DFT results

Crystal, Space group, System, Theory, Hole mass (harmonic mean over directions) [m_e]
O9Pb3SnTiZr, #8, -1.5% isotropic strain within the (010) plane, AM05, 0.676
C34H16, P21/c, -1.5% biaxial strain in the (001) plane, r2SCAN+D3(BJ), 2.428